DFT results

Within r²SCAN+U, the (001) surface of AlVO3 in P-1 (ending in V over 3 O) is found to have a surface energy of 1.74 J/m2.